Computed values

[GGA-PBEsol] AlFe2Si(110) surface in #225, 7.9 Å thick layer (remark: doubtful): work function = 4.9 eV
[r2SCAN meta-GGA] ZrCl in R-3m, sheet, 1 layer: work function = 3.8 eV
[r2SCAN meta-GGA] TaWMo(100) surface in #42, 6.4 Å thick layer: work function = 4.0 eV
[GGA-PBEsol] MgAl2, slab model of the (0001) surface, slab thickness ca. 7 Å, Miller indices {111} in the underlying cubic lattice, Tl substitution at the outermost Al positions: work function = 3.7 eV
[vdW-DF-C09] TiNiGe(001) surface in #62, 3.5 Å thick layer: work function = 3.7 eV
[GGA-PBE] C40 niobium disilicide(0001) surface in #180, 4.4 Å thick layer: work function = 4.3 eV; vs expt.: NbSi2 (P6222): work function 4.2 eV
[r2SCAN meta-GGA] RuIr(100) surface in #12, 4.4 Å thick layer: work function = 5.3 eV
[DFT-LDA] ordered Sc0.5In0.5N(010) surface in #12, 8.1 Å thick layer: work function = 4.6 eV